When ordered W0.25Mo0.75S2 [Imm2, orthorhombic] (-1% strain applied along the [001] axis) is calculated with r2SCAN+D3(BJ), the ΔE vs. the undeformed cell is 1.280 meV atom⁻¹ and the uniaxial stress (tension positive) is -2.247 GPa.
We ran PET-OMat-S (machine-learned potential) on SrAu5 [P6/mmm, hexagonal] (-0.75% strain applied along the [0001] axis) and found that its ΔE vs. the undeformed cell is 0.228 meV atom⁻¹ and its uniaxial stress (tension positive) is -0.422 GPa.
We ran PET-OMat-S (machine-learned potential) on TaW2O8 [Amm2, orthorhombic] (uniaxially strained by +1.6% along [010], zero transverse strain) and found that its ΔE vs. the undeformed cell is 3.961 meV atom⁻¹ and its uniaxial stress (tension positive) is 6.321 GPa.
We ran GFN1-xTB (tight binding) on wurtzite silicon carbide (biaxial ε_∥ = -0.75%, (0001) plane) and found that its ΔE vs. the undeformed cell is 1.977 meV atom⁻¹ and its mean in-plane normal stress in the tension-positive convention is -3.779 GPa.